Calculated properties

At the B2GP-PLYP-D3(BJ)//ωB97X-D3(BJ) level, the gas-phase dissociative electron attachment e⁻ + Al(NEtMe)3 → Al(NEtMe)2⁻ + NEtMe (remark: not checked against measurements) shows a minimum energy thermochemically required for the reaction at 0 K of 2.83 eV.

According to r2SCAN-D4//ωB97X-D3(BJ), the gas-phase ion-pair formation e⁻ + Ru(acac) → Ru⁺ + acac⁻ + e⁻ (acac: acetylacetonato) (remark: not checked against measurements; a ground state's spin is unsure; an atom's spin-orbit lowering may be too small) has a minimum energy thermochemically required for the reaction at 0 K of 8.21 eV.

According to ωB97M-V//ωB97X-D3(BJ), dissociative electron capture by PbBr to give Pb + Br⁻ in the gas phase (remark: not checked against measurements; an atom's spin-orbit lowering may be too small) has a minimum energy thermochemically required for the reaction at 0 K of -0.47 eV.

According to CCSD(T)//ωB97X-D3(BJ), the Zr(SiH3)Cl2 + Cl⁺ + 2e⁻ channel in the electron ionization of gas-phase Zr(SiH3)Cl3 (remark: not checked against measurements) has a minimum energy thermochemically required for the reaction at 0 K of 18.04 eV.

According to PBE0-D3(BJ)//ωB97X-D3(BJ), the reaction CrO2Br(g) + e⁻ → CrO2⁺(g) + Br(g) + 2e⁻ (remark: not checked against measurements) has a minimum energy thermochemically required for the reaction at 0 K of 12.83 eV.

At the B2GP-PLYP-D3(BJ)//ωB97X-D3(BJ) level, the gas-phase dissociative electron attachment e⁻ + Ir(acac)(chd) → Ir(chd)⁻ + acac (acac: acetylacetonato, chd: 1,3-cyclohexadiene) (remark: not checked against measurements) shows a minimum energy thermochemically required for the reaction at 0 K of 4.75 eV.

According to ωB97M-V//ωB97X-D3(BJ), electron-attachment-induced OH loss from gas-phase MoO2(OH)2 giving MoO2(OH)⁻ (remark: not checked against measurements) has a minimum energy thermochemically required for the reaction at 0 K of 2.55 eV.

According to B2GP-PLYP-D3(BJ)//ωB97X-D3(BJ), the gas-phase dissociative electron attachment e⁻ + SnCpCl3 → SnCl3 + Cp⁻ (remark: not checked against measurements) has a minimum energy thermochemically required for the reaction at 0 K of 0.49 eV.

At the r2SCAN-D4//ωB97X-D3(BJ) level, the gas-phase dissociative electron attachment e⁻ + BH2(NEtMe) → BH(NEtMe)⁻ + H (remark: not checked against measurements) shows a minimum energy thermochemically required for the reaction at 0 K of 4.53 eV.

At the PBE0-D3(BJ)//ωB97X-D3(BJ) level, Cl⁻ production by DEA to gas-phase CoCl(CO) with Co(CO) as the neutral fragment (remark: not checked against measurements) shows a minimum energy thermochemically required for the reaction at 0 K of 1.22 eV.

At the PBE0-D3(BJ)//ωB97X-D3(BJ) level, the reaction ZrClI(g) + e⁻ → ZrI⁺(g) + Cl(g) + 2e⁻ (remark: not checked against measurements) shows a minimum energy thermochemically required for the reaction at 0 K of 11.73 eV.

According to r2SCAN-D4//ωB97X-D3(BJ), the gas-phase dissociative electron attachment e⁻ + SeMeBr → SeBr⁻ + CH3 (remark: not checked against measurements) has a minimum energy thermochemically required for the reaction at 0 K of 0.01 eV.

At the B2GP-PLYP-D3(BJ)//ωB97X-D3(BJ) level, the gas-phase dissociative ionization e⁻ + GaMe2F → GaMeF⁺ + CH3 + 2 e⁻ (remark: not checked against measurements) shows a minimum energy thermochemically required for the reaction at 0 K of 10.42 eV.

According to CCSD(T)//ωB97X-D3(BJ), the gas-phase dissociative ionization e⁻ + AsCl2(SMe) → AsCl2⁺ + SMe + 2 e⁻ (remark: not checked against measurements) has a minimum energy thermochemically required for the reaction at 0 K of 11.10 eV.

At the CCSD(T)//ωB97X-D3(BJ) level, the gas-phase dissociative electron attachment e⁻ + AgCl(C2H4) → Ag(C2H4) + Cl⁻ (remark: not checked against measurements) shows a minimum energy thermochemically required for the reaction at 0 K of 0.69 eV.

At the CCSD(T)//ωB97X-D3(BJ) level, fragmentation of a free TiH molecule into the Ti⁻ anion and atomic hydrogen upon electron capture (remark: not checked against measurements) shows a minimum energy thermochemically required for the reaction at 0 K of 2.20 eV.